First-principles data

Q: What does DFT (r2SCAN) give for an added hydrogen atom in amorphous Ta₅₀C₂₅N₂₅ (in one cell, at the highest saddle of the easiest endless path, with nearby atoms Ta 1.80, Ta 1.84, C 1.85, Ta 2.19, Ta 2.25 Å away) (remark: a learned potential made the glass)?
A: The imaginary vibrational frequency of H in the fixed host, lowest of three modes is 603 1/cm, the vibrational wavenumber of H in the frozen host (intermediate of three modes) is 1286 1/cm and the highest of the three H vibrational frequencies with host atoms fixed is 1786 1/cm.

Q: What does rev-vdW-DF2//r2SCAN+rVV10 give for the reaction TiCl4 → TiCl3* + Cl* (dissociative adsorption) on bare β-Ga₂O₃(010) surface (1.37 nm² supercell) (remark: r2SCAN+rVV10 missed its lab check on barriers; a higher saddle may lie on the way; a lower path may exist; other bonds change too; the saddle covers only a later part of the step; the saddle covers only part of the step)?
A: The activation energy for the back reaction is 0.50 eV.

Task: estimate the RPBE//rev-vdW-DF2 result for the reaction CH3CH(CH3)NC(CH2)NC(CH3)CH3* → CH3CH(CH3)NC(CH2)NC(CH2)CH3* + H* on Al/Cu-terminated η2-CuAl(001) (axes b < c < a) (remark: the barrier may be far too high, as the path may not begin at the reactant's lowest pose).
Answer: intrinsic activation energy of the surface step, from the adsorbed reactant 0.78 eV

Q: What does r2SCAN ΔSCF give for a Zn atom (with a share of the trapped electrons; neighbours O at 2.00, 2.11 and 2.12 Å; nearest metal Zn at 2.53 Å; 1.54 Å from the defect) at an O vacancy with one H 3.5 Å away (charge -1; as H on metal; the missing O was bonded to 3 In and 1 Zn; the metals nearest to the vacant site are Zn at 1.5 Å, Zn at 1.7 Å, Zn at 1.8 Å, Zn at 2.4 Å and Zn at 3.2 Å) in InGaZnO₄ in the amorphous state (remark: not checked against measurements; a learned potential made the glass; metals trap two of the electrons, and in HSE06 such forms are almost never as stable as charge +1; includes a lasting rearrangement of the glass; without the cell's charged background, about 0.2 eV higher per unit of positive charge)?
A: The Zn 2p core-level binding energy shift relative to the Zn average in the defect-free film is 0.27 eV.

Q: What does HSE06-D3(BJ)//r2SCAN+rVV10 give for the etch step (*Ge)2(*GeH)Ge(OH) + HF(g) + HF(g) → (*Ge)2(*GeH)GeF + HF(g) + H2O(g) (HF replacing OH, with a second HF as the proton's relay) on germanium (100)-(2×1) surface whose dimers each carry one OH and one H, with OH always on the same side of the row (at the Ge initially bonded to O at 1.80 Å and to Ge at 2.44, 2.45 and 2.52 Å, breaking its 1.80 Å bond, 1.28 nm² cell) (remark: not checked against measurements)?
A: The simultaneous adsorption energy of both reactant molecules (below zero when bound) is -1.54 eV, the reaction energy from separated reactants to separated products is -0.23 eV, the energy of the adsorbed products relative to the separated reactants is -1.14 eV and the energy cost of releasing both volatile products from the surface into the gas phase is 0.91 eV.

Task: estimate the LAK on r2SCAN geometries result for an In atom (bonded to 6 O at 2.11 to 2.45 Å) in amorphous In-Zn oxide (In:Zn = 5:1) (defect-free, quenched sample 4) (remark: such values missed their lab check, which had only other elements; a learned potential made the glass).
Answer: C_Q (e²qQ/h) of ¹¹⁵In 151 MHz

Q: What does optB88-vdW on rev-vdW-DF2 geometries give for an ordered monolayer of the amine C6H7N (R-NH2 → RNH2*, R = phenyl) on bare monoclinic ZrO₂(001) substrate (remark: this kind of calculation missed its lab check; at one density or more, includes a rearrangement of the surface)?
A: The surface coverage giving the lowest energy per molecule, out of 2.48 and 3.73 is 2.48 molecules/nm².

Q: What does optB88-vdW//rev-vdW-DF2 give for the reaction MoO2(acac)2* → MoO(acac)2* + O* on Mo(111) (acac: acetylacetonate) (remark: the same calculation in rev-vdW-DF2 missed its lab check; only an estimate, as no saddle converged)?
A: The intrinsic activation energy of the surface step, from the adsorbed reactant is 0.50 eV and the transition-state energy relative to the gas-phase reactant is -6.37 eV.

Q: What does harmonic transition-state theory on r2SCAN+rVV10//rev-vdW-DF2 give for Ni(tmeda)Cl₂* + AlH(CH₃)₂* → Ni(tmeda)Cl* + AlH(CH₃)₂Cl* on the Al-terminated NiAl(100) surface (tmeda: tetramethylethylenediamine) (remark: the same calculation in rev-vdW-DF2 missed its lab check on barriers; the barrier may be far too high, as the path may not begin at the reactant's lowest pose; only an estimate, as no saddle converged)?
A: The base-10 logarithm of the per-site forward rate constant in s⁻¹ at 200 °C and unit coverages is 8.4, the base-10 logarithm of the per-site forward rate constant in s⁻¹ at 300 °C and unit coverages is 9.1 and the base-10 logarithm of the per-site forward rate constant in s⁻¹ at 400 °C and unit coverages is 9.5.

Q: What does r2SCAN-D4/SMD//B3LYP-D4 give for Si-N bond breaking by HF₂⁻(aq) in SiCN modeled as a SiF₃-NHSi(CH₃)₃ cluster (associative attack at 1 molar etchant, with 3 more water molecules included explicitly) (remark: this method missed its lab check; in ωB97M-V/SMD it lies below a neighboring minimum, so is no barrier from that side)?
A: The ΔG‡(TS1) vs. separated reactants (Si–F formation + H transfer, 25 °C) is 25.4 kJ/mol.

Task: estimate the DFT (r2SCAN) result for Be-doped BP (F-43m, 6.7×10²⁰ cm⁻³, 1.56% of B sites substituted) (neutral dopants arranged periodically, fixed undoped r2SCAN cell, without spin-orbit interaction) (remark: not checked against measurements).
Answer: Ω_cell × rms hole–dopant matrix element Mkk′ for k and k′ 0.60 Å⁻¹ apart at 0.33 eV from the band edge 29 eV Å³

Task: estimate the r2SCAN+rVV10//rev-vdW-DF2 result for hydrogen loss from adsorbed HCHO (HCHO* → HCO* + H*) on the Ru(0001) slab carrying 1.9 preadsorbed C5H4Me groups per nm² (supercell area of 1.59 nm²) (remark: not checked against measurements; an adsorbed state may be short-lived).
Answer: ΔE_rxn (species adsorbed separately) -0.51 eV